First-principles data

* Y₄ScSe₅ (yttrium scandium selenide) (space group #139): r2SCAN volume 23 Å³/atom